According to RS-DDH, magnesium orthotitanate [P3̄m1] (+3% shear strain between [1-100] and [0001]) has a calculated band gap of 7.25 eV.